NH3 adsorbed on a (111) iridium surface already carrying 3.1 acetylacetonate groups per square nanometer, 1.61 nm² cell, acac: acetylacetonate; rev-vdW-DF2 (remark: the layer rearranges into a higher form than its reference, and a lower one may exist; the layer has a lower arrangement that the search missed; the search may have missed a lower arrangement of the layer); shortest bond from adsorbate N to surface Ir: 2.13 Å; longest N-H bond length within the adsorbate: 1.04 Å
5-layer stack of MoS2 in AbA CaC BcB CaC AbA stacking, stacking written from the bottom layer up, anion sites capitalized; rev-vdW-DF2 (remark: not checked against measurements); lattice constant (fixed at the lone layer's): 3.163 Å; interlayer binding energy (per interface): 22.66 meV/Å²; electrostatic potential step (vacuum above minus below): 0.0 mV; out-of-plane 2D polarization (positive upward): 0.000 pC/m